Compound	Case	Method	Remark	Arrhenius activation energy at 250 °C, relative to the adsorbed state [eV]	log10 of the rate constant from the adsorbed state in s⁻¹ at 250 °C	log10(k_rev/s⁻¹) at 250 °C	log10 of the reaction probability per impingement at T = 250 °C
amorphous SiO2 with 4.1×10¹⁴ OH/cm²	reaction O-H* + MoOF4 → O-MoOF3* + HF, cell footprint 1.45 nm², gas pressure set to 10 Pa	transition-state theory on optB88-vdW//r2SCAN+rVV10	r2SCAN+rVV10 missed its lab check on sticking probabilities; one patch of a glass that a learned potential made; the slab has a lower form	0.33	9.3	11.7	-0.1